Computed values

crystal  space group  theory  remark  formation energy [eV per atom]  observed
Hf₂MoAu  P4/mmm  r²SCAN  -  -0.4  -
CaAu₃SnGe  P-6m2  r²SCAN  -  -0.2  -
RbAgSe  P4/nmm  r²SCAN  -  -0.8  -
Ca₃Ag₂  P-3m1  r²SCAN  -  -0.2  -
Ag2CaSiSSe3  Cm  GGA-PBEsol  -  -0.7  -
In₃Al₃Sb₂As₄  P3m1  r²SCAN  -  -0.4  -
AgScSnO4  I-4  SevenNet-l3i5 (machine-learned potential)  -  -1.7  -
Zr₈AgAuIn₂  C2/m  LDA  doubtful: it includes the strain energy of another functional's geometry  -0.2  -
Fe₄Pd₆ZnAg  I4/mmm  AM05  doubtful: it includes the strain energy of another functional's geometry  -0.1  -
HfZrBi₂S₂  Imm2  r²SCAN  -  -0.9  -
Y2NiAuC  P4/mmm  r²SCAN  -  -0.7  -
ordered SnS₀.₅Se₁.₅  P-1  r2SCAN+rVV10  -  -0.5  -
YZn₂Ge  P4/mmm  r²SCAN  -  -0.4  -
Te₄AsP₃I₄  P3m1  SCAN+rVV10  -  -0.1  -
TiGeO₄  C2/m  r²SCAN  -  -2.5  -
Ca₅Sb₂OTe  P4/mmm  r2SCAN+rVV10  -  -1.9  -
NiSi₂  Cmce  r²SCAN  -  -0.3  NiSi2 (CaF2 type, Fm-3m): formation enthalpy = -20.7 kcal/mol
Nb₂PtAu  Cmmm  MACE-MPA-0 (machine-learned potential)  -  -0.4  -
ZnIn2PbCl6  R3  PET-MAD-S 1.6 (machine-learned potential)  -  -1.2  -
AuAl  P6₃/mmc  r²SCAN  -  -0.3  AuAl (phase not stated): formation enthalpy = -18.5 kcal/mol (298 K)
HfTiMo₂N₄  P2/m  HSE06  doubtful: it includes the strain energy of another functional's geometry  -0.9  -
Pb7Si3  R3m  HSE06  -  0.4  -
ScAg2Al3  P6/mmm  r²SCAN  -  -0.2  -
Zr₂NiZn  P4/mmm  AM05  -  -0.3  -
Mg₃Al₂O₆  R3m  r²SCAN  -  -3.0  -
In4SiGe3O14  R-3m  GGA-PBEsol  -  -1.8  -
TaMo₂Si₆  C222  OFR2  doubtful: it includes the strain energy of another functional's geometry  -0.4  -
PdZn3  Cmcm  r²SCAN  -  -0.3  -
Mg3ZnO4  P-6m2  RPA@r2SCAN  -  -2.7  -
Sc₂Rh₄ZnGa  P4/mmm  HSE06  doubtful: it includes the strain energy of another functional's geometry  -1.1  -
KCdAs  P4/nmm  GGA-PBEsol  -  -0.4  -
CaHg₃F₈  Pm-3m  LDA  doubtful: it includes the strain energy of another functional's geometry  -2.2  -